Computed values

[LDA] tetragonal VNi (space group P4/nmm, no. 129), neutral v_Ni, simulation box of 32 atoms: electronic DOS in a window of about ±0.4 eV centered on the Fermi energy = 1.018 states/eV per atom
[HSE] cubic AgAl₇ (space group Fm-3m, no. 225), Sn_Al (next to 2 Ag and 10 Al), 1 out of 28: electronic DOS in a window of about ±0.4 eV centered on the Fermi energy = 0.301 states/eV per atom